First-principles data

Task: estimate the r2SCAN meta-GGA result for orthorhombic IrSi (iridium monosilicide) (Pnma) (MnP structure with b < a < c, under uniaxial tensile stress in the [010] direction) (remark: past the first instability in r2SCAN).
Answer: length of the most stretched Ir–Si bond at 17.5% tensile strain 2.676 Å, length of the most stretched Ir–Si bond at 20% tensile strain 2.702 Å, length of the most stretched Ir–Si bond at 22.5% tensile strain 2.730 Å, length of the most stretched Ir–Si bond at 25% tensile strain 2.761 Å, length of the most stretched Ir–Si bond at 26.1% tensile strain 2.778 Å and length of the most stretched Ir–Si bond at 27.5% tensile strain 2.801 Å